Simulation summary

Task: estimate the TASK on r2SCAN geometries result for GaP:C (F-43m, [C] = 1.5×10²¹ cm⁻³, 6.25% of the P sublattice) (periodically repeated neutral dopants, lattice constants fixed at the undoped r2SCAN values, no SOC) (remark: not checked against measurements).
Answer: Fermi energy below the valence band edge for jellium doping of the pure host to the same hole density 0.353 eV

Task: estimate the r2SCAN+rVV10 result for the band of the umbrella of CH3 bonded to Al (one mode per cell) at the reacting site after the step AlMe3 → AlMe2* + Me* on Ru(0001)-(2×2)-O (hcp hollow, 1/4 ML) (cell covering 1.0 square nanometres) (remark: not checked against measurements; the product may have lower forms).
Answer: surface-normal component of the infrared intensity per cell 4.9 km/mol

Task: estimate the HSE06 hybrid DFT result for interstitial O near the interface of amorphous HfO2 on amorphous InGaZn4O7 (5.1 Å into the amorphous InGaZn4O7 from interface 2, bonded to 2 Ga + 2 Zn at charge 0, bonded to 2 Ga + 2 Zn at charge -2) (remark: one site in one model; the defect moves or rebonds away from this site; this method missed its lab check).
Answer: effective correlation energy U (negative for negative-U behavior), charge state -1 -0.62 eV

Q: What does DD-PBE0 on HSE06 geometries give for the vacancy–Ga complex (V_O–Ga_Hf) in hafnium zirconate (space group Pc, monoclinic) (polar orthorhombic phase, Hf and Zr in alternate (001) planes, charge 0, spin 1/2, on the O site with 2 Hf and 1 Zr at a mean 2.11 Å, about C1 symmetry, nucleus: O with 1 Hf at 2.03 Å, 1 Ga at 2.05 Å and 1 Zr at 2.15 Å, 2.05 Å from the atom with the most spin) (remark: this charge is never the stable one)?
A: The isotropic hyperfine parameter a for ¹⁷O is -76.0 MHz, the uniaxial hyperfine constant b of the oxygen-17 nucleus (A∥ = a + 2b) is -12.3 MHz, the ¹⁷O CQ is -2.55 MHz and the atomic spin population (Voronoi partitioning) is 0.094 electrons.

Q: What does DFT (PBEsol) give for a single Ni adatom on W(110) under 1.5% of biaxial tension (remark: the same calculation in r2SCAN+rVV10 missed its lab check on metal adatoms)?
A: The adsorption energy relative to the free atom (negative = bound) is -5.485 eV.

Q: What does r2SCAN meta-GGA give for F on O's site next to Sn on Si's site in α-quartz SiO2 (space group P3221) (net spin 0 μB at charge +1 and 1 μB at charge 0, in a metastable form at charge +1) (remark: it has rearranged away from the named sites; such barriers missed their lab check, and real ones can be far lower)?
A: The classical activation energy for electron capture at charge +1, from the CC diagram is 1.35 eV, the Marcus barrier for conduction-band electron capture by the +1 charge state is 0.49 eV, the classical hole capture barrier at charge 0 from the configuration coordinate diagram is 0.38 eV and the nonradiative hole capture barrier in the Marcus approximation, charge state 0 before capture is 0.15 eV.

Q: What does rev-vdW-DF2 give for the band of the antisymmetric C-H stretch of CH3 bonded to Si (6 modes per cell) at the reacting site after the step SiMe3(NMe2) → SiMe3* + NMe2* on bare InP(110) (1.5 nm² cell) (remark: not checked against measurements; the product may have lower forms)?
A: The surface-normal component of the infrared intensity per cell is 13 km/mol.

Q: What does r2SCAN+rVV10 give for the reaction Na-O + H2 → Na-H + H-O of one molecule with one Na-O bond in Na2Si2O5 with an amorphous structure (for cleavage of one typical Na–O bond of length 2.23 Å, Na center bound to 5 O, departing O bound to 1 Si and 3 Na, angles at O of 97°, 97° and 134° to the bond) (remark: a learned potential made the glass)?
A: The zero-point contribution to the precursor-state energy (referenced to the gas-phase molecule and pristine glass) is 0.13 eV.